Computed values

crystal & symmetry & theory & atomic volume [Å³/atom] \\
\hline
Pd2NiGe4 & R-3m & PET-OMat-S (machine-learned potential) & 17.0 \\